Calculated properties

HfTi3O8 (Immm), +0.8% uniaxial strain along [100] | r2SCAN-L | calculated E$_{gap}$: 2.11 eV